Simulation summary

Formula, Space group, Theory, Result
Na2SrNpBr8, "P2/m, no. 10", r2SCAN+U, size of the spin moment per neptunium atom with spin-orbit interaction included 2.84 Bohr magnetons
Ba6IrIn2, "P2_1/c, no. 14", r²SCAN, size of the spin moment per indium atom with spin-orbit interaction included 0.42 Bohr magnetons; total spin magnetization with SOC 2.94 μB per formula unit